DFT results

reaction CH3* → CH2* + H* on Al-terminated γ-TiAl(110) precovered with 10.2 CH3 per nm², slab area 1.37 × 10⁻¹⁴ cm² per cell by rev-vdW-DF2 (remark: the layer has a lower arrangement that the search missed; the surface itself rearranges; counts from the reactant's rearranged layer; the top may be too high, as its layer is in a higher form than the reactant's; may include a further rebuilding of the surface) -> C-H separation at the saddle point for the dissociating bond 1.60 Å, ν_imag of the transition state (magnitude, slab frozen) 898 cm-1, net Bader charge of the adsorbate at the transition state -1.60 e, ZPE(TS) − ZPE(reactant state) -0.18 eV
Ru(acac)2(CO)2* → Ru(CH3C(O)CHC(CH2)O)(acac)(CO)2* + H* step on ruthenium (10-15) bearing 5.9 adsorbed O atoms per nm², 1.69 nm² cell, acac: acetylacetonate by rev-vdW-DF2 (remark: the layer rearranges into a higher form than its reference, and a lower one may exist; the search may have missed a lower arrangement of the layer) -> C-H separation at the saddle point for the dissociating bond 1.58 Å, ν_imag of the transition state (magnitude, slab frozen) 1006 cm-1, net Bader charge of the adsorbate at the transition state -1.15 e, ZPE(TS) − ZPE(reactant state) -0.22 eV
Zr(CH3)2* → Zr(CH2)(CH3)* + H* on D0₂₃-ZrAl3(110), Al-terminated by rev-vdW-DF2 (remark: the barrier may be too low, as DFT didn't follow the whole path) -> C-H separation at the saddle point for the dissociating bond 1.56 Å, ν_imag of the transition state (magnitude, slab frozen) 1035 cm-1, net Bader charge of the adsorbate at the transition state -0.88 e, ZPE(TS) − ZPE(reactant state) -0.14 eV
Rh(acac)2* + O* → Rh(CH3C(O)CHC(CH2)O)(acac)* + OH* on Rh(100), acac: acetylacetonate by rev-vdW-DF2 -> C-H separation at the saddle point for the dissociating bond 1.38 Å, H-O bond length in the transition state (forming bond) 1.20 Å, ν_imag of the transition state (magnitude, slab frozen) 1142 cm-1, net Bader charge of the adsorbate at the transition state -1.22 e, ZPE(TS) − ZPE(reactant state) -0.10 eV
the reaction CH3CH2C* → CH3CHC* + H* on Si/Ti-terminated C54-TiSi2(131) (axes a < b < c) by rev-vdW-DF2 -> C-H separation at the saddle point for the dissociating bond 1.65 Å, ν_imag of the transition state (magnitude, slab frozen) 776 cm-1, net Bader charge of the adsorbate at the transition state -1.88 e, ZPE(TS) − ZPE(reactant state) -0.16 eV
the reaction (CH3)3CNH2* → CH3C(CH2)(CH3)NH2* + H* on Mo(110) precovered with 10.7 CO per nm², 1.12 nm² cell by rev-vdW-DF2 -> C-H separation at the saddle point for the dissociating bond 1.58 Å, ν_imag of the transition state (magnitude, slab frozen) 1066 cm-1, net Bader charge of the adsorbate at the transition state -0.08 e, ZPE(TS) − ZPE(reactant state) -0.08 eV
reaction Ni(EtCp)* → Ni(cyclo[C(CHCH3)CHCHCHCH])* + H* on Al-terminated Ni2Al3(10-11) by rev-vdW-DF2 -> C-H separation at the saddle point for the dissociating bond 1.85 Å, ν_imag of the transition state (magnitude, slab frozen) 393 cm-1, net Bader charge of the adsorbate at the transition state -2.39 e, ZPE(TS) − ZPE(reactant state) -0.21 eV
reaction Ni(CH2CHCH2)(Cp)* → Ni(cyclo[CCHCHCHCH])(CH2CHCH2)* + H* on Ni-terminated δ-Ni2Si(100) (axes b < a < c) precovered with 5.7 CH3 per nm², slab area 1.05 × 10⁻¹⁴ cm² per cell by rev-vdW-DF2 (remark: the layer rearranges into a higher form than its reference, and a lower one may exist; the barrier may be too low, as DFT didn't follow the whole path) -> C-H separation at the saddle point for the dissociating bond 1.56 Å, ν_imag of the transition state (magnitude, slab frozen) 449 cm-1, net Bader charge of the adsorbate at the transition state -0.02 e, ZPE(TS) − ZPE(reactant state) -0.14 eV